Calculated properties

| Formula | Space group | Functional | Room-temperature resistivity [μΩ-cm] | measured |
|---|---|---|---|---|
| palladium | R-3m | PBEsol | 14.3 | Pd (Fm-3m): resistivity 10.8 μΩ cm (293 K) |